reaction Ru(EtCp)2* → Ru(cyclo[C(CHCH3)CHCHCHCH])(EtCp)* + H* on Ru(0001) precovered with 7.5 O per nm², surface cell area 1.59 nm²; RPBE//rev-vdW-DF2 (remark: the barrier may be too high, as the path starts above the reactants' lowest state; any barrier to entering the layer is left out); ETS − E(gas-phase reactant) 1.76 eV
Cl loss from SiH₃Cl* to form SiH₃* and Cl* on the Si-terminated (112) facet of tetragonal-phase MoSi₂ already carrying 16.9 Si adatoms per nm², surface cell area 1.24 nm²; optB88-vdW//rev-vdW-DF2 (remark: the same calculation in rev-vdW-DF2 missed its lab check on clean surfaces' barriers; the layer has a lower arrangement that the search missed; the surface itself rearranges; counts from the reactant's rearranged layer); ETS − E(gas-phase reactant) 0.24 eV